Computed values

Formula & Space group & Method & Remark & Heat of formation [eV per atom] \\
\hline
orthorhombic Ti$_2$ZrO & Cmmm & MACE-MPA-0 (machine-learned potential) & - & -1.5 \\
orthorhombic Ga$_4$Ag$_2$YCa & Amm2 & AM05 & doubtful: it includes the strain energy of another functional's geometry & -0.5 \\